DFT results

| compound | symmetry | case | method | remark | formation energy [eV] |
|---|---|---|---|---|---|
| tetragonal Ti2LaSrO6 | I-42m | neutral La_Ti defect, pure-element reservoirs, 40-atom supercell | DFT-PBEsol | doubtful: the cell, or its vacuum, may be too small for this result | 2.93 |
| rhombohedral NbHf6C7 | R-3m | neutral v_C defect (site 1 of 4), pure-element reservoirs, 42-atom supercell | DFT-HSE06 | doubtful: it includes the strain energy of another functional's geometry | 0.47 |
| In3Ga4P5As2 | Cm | neutral Ga-on-P antisite (site 2 of 5), 42-atom cell, from the pure elements | r2SCAN+D3(BJ)-ATM | doubtful | 2.36 |
| TiTe | I41md | neutral Ti vacancy, 36-atom cell, Te-rich | DFT-HSE06 | doubtful: it includes the strain energy of another functional's geometry | -0.12 |
| trigonal Zn3MgS2Te2 | P3m1 | neutral v_Te defect (site 1 of 4), pure-element reservoirs, 48-atom supercell | r2SCAN+D4 | - | 3.26 |
| Cu2Sb2Se5 | - | neutral Se vacancy (next to 2 Cu) in a sheet, 36-atom cell, from the pure elements | DFT-r2SCAN | - | 0.42 |
| monoclinic Ti2HfMgO7 | C2 | neutral Ti_i defect, pure-element reservoirs, 33-atom supercell | DFT-r2SCAN | doubtful: the cell isn't fully relaxed | 1.06 |
| cubic AgAt | F-43m | neutral v_Ag defect, in the astatine-rich limit, using a cell of 32 atoms | DFT (LDA) | doubtful: it includes the strain energy of another functional's geometry | 0.32 |